DFT results

According to DFT (PBE), tetragonal Ag₅MnLu₂B₂ (space group P4/mbm, tetragonal) has a net magnetization of 0.38 μ_B/atom.

At the DFT (PBEsol) level, a two-dimensional (2D) nanosheet of VTe₂ shows a net magnetization of 0.10 μ_B/atom.

According to r2SCAN meta-GGA, hexagonal CuCo (space group P6̄m2, hexagonal) ((101̄0) in-plane biaxial strain of +1.5%) has a net magnetization of 0.89 μ_B/atom.

According to r2SCAN meta-GGA, Cd3V2O7 (space group Cmc21) has a net magnetization of 0.17 μ_B/atom.

At the PBE+U level, hexagonal Hg₃FeOF₆ (space group P6₃mc, hexagonal) shows a net magnetization of 0.00 μ_B/atom.

At the DFT (PBEsol) level, Ruddlesden-Popper MnSr₂O₄ (-2% [110] uniaxial strain) shows a net magnetization of 0.00 μ_B/atom.

At the DFT-LDA level, tetragonal SnGaMn₆C₂ (space group P4/mmm, tetragonal) shows a net magnetization of 0.67 μ_B/atom.

At the DFT (PBEsol) level, SrCaFeNbO6 (space group F-43m) shows a net magnetization of 0.10 μ_B/atom.